First-principles data

r2SCAN gives BaCdPt2In in F222 a DOS within ~0.4 eV of EF of 0.469 states/eV per atom and a highest zone-center phonon frequency of the computed cell of 157.9 cm⁻¹.

r²SCAN+SOC predicts that Ti3SiN2 in P63/mmc has a DOS within ~0.4 eV of EF of 0.378 states/eV per atom.

r²SCAN+SOC predicts that Zr3Ge3Ta2C2 in Fmmm has a DOS within ~0.4 eV of EF of 0.679 states/eV per atom.

optB88-vdW predicts that BaMgAl3 in F222 has a DOS within ~0.4 eV of EF of 0.383 states/eV per atom.

mBEEF predicts that MoCo in Pmma has a DOS within ~0.4 eV of EF of 0.880 states/eV per atom.

TPSS gives CrAl5 in P6322 a DOS within ~0.4 eV of EF of 0.302 states/eV per atom.

r2SCAN gives ordered Hf3Mo0.5W0.5Co2 in I4/mmm (on the lattice of Al6MoWCo4) a DOS within ~0.4 eV of EF of 0.800 states/eV per atom.

PBEsol predicts that Y6InAgZn4 in I4/mmm has a DOS within ~0.4 eV of EF of 0.866 states/eV per atom.

PBEsol predicts that La6N4SO in C2/m has a DOS within ~0.4 eV of EF of 0.255 states/eV per atom.

MS-PBEl predicts that Ta3Sn2PbSe6 in P-62m has a DOS within ~0.4 eV of EF of 0.415 states/eV per atom and a formation energy referenced to the P-6m2 phases of TaSnSe2 and TaPbSe2 of 1.928 meV/atom.

r²SCAN+rVV10 predicts that Ta2RhAl3 in P63/mmc has a DOS within ~0.4 eV of EF of 0.530 states/eV per atom.

PBEsol predicts that CoRh2Ni3Zn6 in Immm has a DOS within ~0.4 eV of EF of 0.579 states/eV per atom, a Voigt–Reuss–Hill shear modulus of 72.47 GPa, an isotropic Young's modulus in the Voigt–Reuss–Hill (VRH) scheme of 192.2 GPa, a highest zone-center phonon frequency of the computed cell of 271.8 cm⁻¹, a formation energy referenced to the Fm-3m phases of RhNiZn2 and CoNiZn2 of 3.364 meV/atom and a Poisson's ratio (Voigt–Reuss–Hill average) of 0.326.

AM05 gives Mg6La4AgAu in Fmm2 a DOS within ~0.4 eV of EF of 0.817 states/eV per atom.

LDA predicts that ordered BaTeSe0.5S1.5 in Fmm2 has a DOS within ~0.4 eV of EF of 0.217 states/eV per atom.

LDA gives Ti3CuRh2 in P4/mmm a DOS within ~0.4 eV of EF of 1.185 states/eV per atom.

r2SCAN predicts that ZnCd3O4 in Pm-3m has a DOS within ~0.4 eV of EF of 0.179 states/eV per atom.